DFT results

We ran PBE+D3(BJ) on Al3GaN4 (space group P3m1) (remark: doubtful: it includes the strain energy of another functional's geometry) and found that its energy of formation is -1.4 eV per atom.

We ran optB88-vdW on a sheet of hexagonal TaSe2 (tantalum selenide) (space group P6_3/mmc) (1-layer slab) (remark: doubtful: it includes the strain energy of another functional's geometry) and found that its energy of formation is -0.7 eV per atom.

When monoclinic ZrSnTe4 (zirconium tin telluride) (space group C2/m) is calculated with MACE-MPA-0 (machine-learned potential) (remark: doubtful: it includes the strain energy of another functional's geometry), the energy of formation is -0.5 eV per atom.

When Sb4S3SeTe2 (space group Pm) is calculated with r2SCAN+D4 (remark: doubtful: it includes the strain energy of another functional's geometry), the energy of formation is -0.2 eV per atom.

When orthorhombic HfTiGe2Si2 (space group F222) is calculated with DFT-PBEsol, the energy of formation is -0.5 eV per atom.

When InAl2AsSb2 (space group Cm) is calculated with PBE+D4 (remark: doubtful: it includes the strain energy of another functional's geometry), the energy of formation is -0.1 eV per atom.

When Na2Au2PbGe (space group Cm) is calculated with DFT-PBE, the energy of formation is -0.3 eV per atom.

When trigonal HfSeTe (space group P3m1) is calculated with vdW-DF-C09 (remark: doubtful: it includes the strain energy of another functional's geometry), the energy of formation is -1.1 eV per atom.